Computed values

* Ga$_2$Al$_2$BN$_5$ (space group R3m): DFT (LDA) calculated band gap E$_g$ 2.51 eV
* HfZrTa2Ge2 (space group I4mm): DFT-PBEsol average DOS within approximately ±0.2 eV of the Fermi level 0.459 states/eV per atom